Compound, Symmetry, Case, Method, Remark, Result
(101) surface of α-cristobalite SiO2 with 4.9 Q³ silanols/nm², -, "band of the symmetric Hf-O stretch of O bonded to C and Hf (mixed with the O-C stretch of CH3 bonded to O; one mode per cell) at the reacting site after the step O-Hf(OMe)3* + H2S → O-Hf(OMe)2(SH)* + MeOH (earlier: Hf(OMe)4 monomer binds at O-H and loses OMe as MeOH), computational cell 1.6 nm² in area", r2SCAN+rVV10, "such values missed their lab check in r2SCAN+rVV10; the product may have lower forms; less sure, as it couples to atoms that were held", harmonic frequency ω 502 cm-1; harmonic wavenumber ν̃ of the deuterated analogue (D instead of H) 480 cm-1
β-Si3N4(0001) with 6.0 NH2/nm² and 6.0 NH/nm², -, "band of the C-C stretch of CH bonded to two C and Hf (mixed with the bend of CH bonded to two C and Hf; C-C stretch of CH3 bonded to C; the highest in wavenumber of 3 such; one mode per cell) at the reacting site after the step N-H* + Hf(MeCp)2Me(OMe) → N-Hf(MeCp)2(OMe)* + CH4, computational cell 1.5 nm² in area", r2SCAN+rVV10, such values missed their lab check in r2SCAN+rVV10; the product may have lower forms, harmonic frequency ω 1524 cm-1; harmonic wavenumber ν̃ of the deuterated analogue (D instead of H) 1483 cm-1
ordered Hf0.5Zr0.5O2, "Pc, monoclinic", "C–Ga defect pair (C_O–Ga_Hf), polar orthorhombic phase, Hf and Zr in alternate (001) planes, charge +1, at a 4-fold site of O, C1 symmetry, local vibrational mode: the 2nd highest of 2, an asymmetric O-C-Zr stretch", r²SCAN, "its lab check passed, but had no case like this; may lie within the host's longitudinal optical band", harmonic frequency ω 799 cm-1
pristine Rh(111), -, "band of the symmetric Ru-C stretch of CH bonded to two C and Ru (one mode per cell) at the reacting site after the step RuCp2 → Ru(C5H5)* + C5H5*, computational cell 1.0 nm² in area", GGA-PBEsol, such values missed their lab check in r2SCAN+rVV10; the product may have lower forms, harmonic frequency ω 325 cm-1
bare (10-10) facet of AlN, -, "band of the C-H stretch of CH3 bonded to N (the 3rd highest in wavenumber of 6 such; one mode per cell) at the reacting site after the step Hf(NMe2)4 → Hf(NMe2)3* + NMe2*, computational cell 0.9 nm² in area", GGA-PBEsol, the product may have lower forms, harmonic frequency ω 3008 cm-1
pristine Mo(110), -, "band of the antisymmetric Mo-N stretch of NH2 bonded to two Mo (one mode per cell) at the reacting site before the step NH2* → NH* + H* (earlier: NH2 is adsorbed alone), computational cell 1.1 nm² in area", GGA-PBEsol, such values missed their lab check in r2SCAN+rVV10, harmonic frequency ω 344 cm-1
hexagonal La2O3, "P-3m1, trigonal", "Ge–N defect pair (Ge_La–N_O), charge 0, at a 4-fold site of O, C1 but nearly Cs symmetry, local vibrational mode: the highest of 2 found about its light atoms, mainly a stretch of Ge-N", PBEsol at r2SCAN's lattice, "its lab check passed, but had no case like this", harmonic frequency ω 740 cm-1
bare Ru(0001), -, "band of the rock of CH2 bonded to N and Ru (mixed with the twist of CH2 bonded to N and Ru; one mode per cell) at the reacting site after the step NMe2* → MeN=CH2* + H* (earlier: NMe2 is adsorbed alone), 1.0 nm² cell", r2SCAN+rVV10, such values missed their lab check in r2SCAN+rVV10; the product may have lower forms, harmonic frequency ω 631 cm-1; harmonic wavenumber ν̃ of the deuterated analogue (D instead of H) 462 cm-1
α-quartz GeO2, "P3121, trigonal", "vacancy–H defect pair (V_Ge–H_i), charge 0, C1 symmetry, local vibrational mode: the 3rd highest of 4, in a phonon gap", r²SCAN, "its lab check passed, but had no case like this; may lie within the host's longitudinal optical band", harmonic frequency ω 633 cm-1
Si(110) with adsorbed H covering the rest of the surface, -, "band of the bend of SiH bonded to Ge and two Si (2 modes per cell) beside the reacting site before the step B2H6(g) → BH3* + BH3(g) (at two bonded surface atoms (bare Ge and bare Ge)), computational cell 1.3 nm² in area", rev-vdW-DF2, -, harmonic vibrational frequency (intensity-weighted average) 595 cm-1
cubic Sc2O3, -, "Zr–H defect pair (Zr_Sc–H_i), charge 0, C1 symmetry, local vibrational mode: the 3rd highest of 3", RPBE at r2SCAN's lattice, -, "harmonic vibrational frequency (80-site supercell, single k-point) 836 cm-1"
hydroxylated m-HfO2(-111) with 2.3 terminal and 2.3 bridging OH groups per nm², -, "gain peak (mostly the symmetric C-H stretch of CH3 bonded to C; the higher in wavenumber of 2 such) in the infrared difference spectrum (after less before, reacting groups only, field normal to the surface, 20 cm-1 line width) of the step O-H* + GaEt3 → O-GaEt2* + C2H6, computational cell 1.3 nm² in area", r2SCAN+rVV10, such values missed their lab check in r2SCAN+rVV10; the product may have lower forms, harmonic frequency ω 2995 cm-1
ZnSe, -, "Cl–Li defect pair (Cl_Se–Li_Zn), charge 0, C3v symmetry, local vibrational mode: the highest of 2, 2-fold degenerate", RPBE at r2SCAN's lattice, -, "harmonic vibrational frequency (64-site supercell, single k-point) 379 cm-1"
"θ-TaN(0001), with a full layer of NH in the places of the next N", -, "band of the bend of NH bonded to three Ta (the highest in wavenumber of 3 such; 3 modes per cell), computational cell 0.9 nm² in area", r2SCAN+rVV10, such values missed their lab check in r2SCAN+rVV10; an idealized termination, harmonic vibrational frequency (intensity-weighted average) 777 cm-1; harmonic wavenumber ν̃ of the deuterated analogue (D instead of H) 641 cm-1
wurtzite GaN, P63mc, "Cd on Ga's site next to interstitial Be, charge +1, C1 but nearly Cs symmetry, local vibrational mode: the 5th highest of 7, mostly of atoms other than the defect's Be, in a phonon gap", r²SCAN, "its lab check passed, but had no case like this", harmonic frequency ω 493 cm-1
c-BN, -, "C–vacancy defect pair (C_N–V_N), charge +1, Cs symmetry, local vibrational mode: the only one, mainly a stretch of B-C", RPBE at r2SCAN's lattice, may lie within the host's longitudinal optical band, harmonic frequency ω 1343 cm-1